- CuSn4 (Ccce): WC formation energy 0.01 eV per atom
- Co2GeSi (P21), (100) surface, 4.5 Å film: DFT (LDA) work function 4.83 eV
- Hf3ZrC2N2 (I4/mmm), neutral Hf vacancy (next to 2 C and 4 N), 32-atom cell, from the pure elements: DFT (r2SCAN) formation energy 4.54 eV
- NPa (Fm-3m), point defect C_i^{0}, 32 atoms per supercell: DFT-PBEsol density of states within about 0.4 eV of the Fermi level 0.882 states/eV per atom